First-principles data

Calculations on Ta5MoSi2 [P-4m2, tetragonal] with r2SCAN+SOC yield a formation energy from the elements of -0.34 eV/atom. With SOGGA, we obtain for Ba2Ca2O2SeTe [P3m1, trigonal] (remark: doubtful: it includes the strain energy of another functional's geometry) a formation energy from the elements of -2.14 eV/atom. With PET-OMAD-S (machine-learned potential), we obtain for Au3As [Pm-3m, cubic] a formation energy from the elements of 0.58 eV/atom. With PET-MAD-S 1.6 (machine-learned potential), we obtain for Rh4AlGaSi4 [C2/m, monoclinic] a formation energy from the elements of -0.68 eV/atom. With SOGGA, we obtain for Sr3W2O9 [R-3m, rhombohedral] a formation energy from the elements of -2.70 eV/atom. Calculations on TiVC [P21/m] with DFT (r2SCAN) yield a formation energy from the elements of -0.64 eV/atom. Calculations on Sn2Si2CGe3 [Amm2, orthorhombic] with DFT-PBEsol yield a formation energy from the elements of 0.37 eV/atom. Calculations on KBiS2 [R3m] with PET-OMat-S+D3(BJ) (machine-learned potential) yield a formation energy from the elements of -0.91 eV/atom. With DFT-PBEsol, we obtain for SrLaZr2O6 [I-42m, tetragonal] a formation energy from the elements of -3.30 eV/atom. With r2SCAN+D3(BJ), we obtain for Mg2HgZnSe4 [Pmm2, orthorhombic] (remark: doubtful: it includes the strain energy of another functional's geometry) a formation energy from the elements of -0.98 eV/atom. With PET-OMat-S (machine-learned potential), we obtain for Cu2GaSbSe4 [I-42m, tetragonal] a formation energy from the elements of -0.26 eV/atom. Calculations on Sr2PtAl2Ga [P-6m2, hexagonal] with DFT (r2SCAN) yield a formation energy from the elements of -0.66 eV/atom. Calculations on Cs2KZrOBr5 [I4mm, tetragonal] with hybrid DFT (HSE06) yield a formation energy from the elements of -2.05 eV/atom. With DFT (LDA), we obtain for Se2F [C2/m] a formation energy from the elements of -0.66 eV/atom. Calculations on CdHg3SSeTe2 [Cm] with DFT (r2SCAN) yield a formation energy from the elements of -0.31 eV/atom. With hybrid DFT (HSE06), we obtain for Hf2GaGe3 [R-3m] (remark: doubtful: it includes the strain energy of another functional's geometry) a formation energy from the elements of 0.03 eV/atom. With r2SCAN+rVV10, we obtain for Sc3GaAlN5 [I4mm, tetragonal] (remark: doubtful: it includes the strain energy of another functional's geometry) a formation energy from the elements of -1.63 eV/atom. With hybrid DFT (HSE06), we obtain for RbLi2Bi [R-3m, rhombohedral] (remark: doubtful: it includes the strain energy of another functional's geometry) a formation energy from the elements of -0.57 eV/atom. Calculations on Ni5GeSn [P4/mmm] with DFT-PBEsol yield a formation energy from the elements of -0.21 eV/atom. Calculations on Cu4SnBi [F-43m, cubic] with PET-MAD-S 1.6 (machine-learned potential) yield a formation energy from the elements of 0.18 eV/atom. Calculations on In2Se [P-3m1] with DFT-PBEsol yield a formation energy from the elements of -0.29 eV/atom. Calculations on YRhAl5 [P4/mmm] with BLYP yield a formation energy from the elements of -0.70 eV/atom. With DFT (r2SCAN), we obtain for In2Te2BrI [Cm, monoclinic] (remark: doubtful: it includes the strain energy of another functional's geometry) a formation energy from the elements of -0.69 eV/atom. With hybrid DFT (HSE06), we obtain for Mg3Cd3Se2Te4 [P3m1, trigonal] a formation energy from the elements of -0.91 eV/atom.